First-principles data

* InGaZnO4 quenched into the amorphous state at 3 K ps⁻¹, Zn atom (neighbours O at 1.93, 2.01 and 2.11 Å; H at 1.78 Å; nearest metal Ga at 2.79 Å; 1.66 Å from the defect) at an O vacancy holding one H (charge -1; as H on metal; the missing O was bonded to 2 In, 1 Ga and 1 Zn; nearest metals Zn at 1.7 Å, Ga at 1.7 Å, In at 2.0 Å, In at 2.3 Å and Zn at 3.2 Å): r2SCAN ΔSCF (remark: not checked against measurements; a learned potential made the glass; it may ionize in a larger cell; metals trap two of the electrons, and in HSE06 such forms are almost never as stable as charge +1; without the cell's charged background, about 0.2 eV higher per unit of positive charge) Zn 2p core-level binding energy shift relative to the Zn average in the defect-free film 0.10 eV